the aqueous [Zr(O<sub>2</sub>)<sub>2</sub>(H<sub>2</sub>O)<sub>4</sub>] complex (distorted dodecahedral, singlet, ligand bound by 4 O; ligand, in any protonation state: peroxide) was studied in ωB97M-V/SMD//B3LYP-D4 with no outer waters, where its lowest Wiberg bond order from Zr to the ligand's O equals 0.65, its highest Wiberg bond order from Zr to the ligand's O equals 0.66, its lowest Zr–OH2 Wiberg bond index equals 0.27 and its maximum zirconium–water bond order (Wiberg) equals 0.29.
the aqueous [Zr(SO<sub>3</sub>)(OH)<sub>2</sub>(H<sub>2</sub>O)<sub>4</sub>] complex (dodecahedral, singlet, ligand bound by 2 O; ligand, in any protonation state: sulfite) was studied in ωB97M-V/SMD//B3LYP-D4 with no outer waters, where its lowest Wiberg bond order from Zr to the ligand's O equals 0.44, its highest Wiberg bond order from Zr to the ligand's O equals 0.49, its lowest Zr–OH WBI equals 0.75, its maximum zirconium–hydroxide bond order (Wiberg) equals 0.80, its lowest Zr–OH2 Wiberg bond index equals 0.27 and its maximum zirconium–water bond order (Wiberg) equals 0.30.